First-principles data

1. 4H-carborundum in #186, Al atom occupying a Si lattice site neighboring a B atom occupying a C lattice site (AlSi–BC), minimum-energy configuration at every charge state: HSE06 (remark: not checked against measurements) lowest principal value of the defect elastic dipole, q = +4, Fermi energy at the valence-band maximum (expansion positive) -10.0 eV, intermediate principal value of the force dipole tensor (elastic dipole, positive for dilation of the crystal) in the +4 charge state, EF at the valence band top 5.9 eV, highest elastic dipole principal value for the defect with charge +4, Fermi level at the top of the valence band (expansion positive) 5.9 eV
2. wurtzite gallium(III) nitride in #186, As atom occupying a N lattice site neighboring a Be atom occupying a Ga lattice site (AsN–BeGa), minimum-energy configuration at every charge state: r²SCAN (remark: not checked against measurements) minimum principal component of the elastic dipole tensor for q = 0 (positive = expansive) 8.9 eV, intermediate principal elastic dipole component, charge 0 (sign convention: positive = expansive) 10.8 eV, elastic dipole tensor, max. principal value (q = 0, > 0 for expansion) 12.2 eV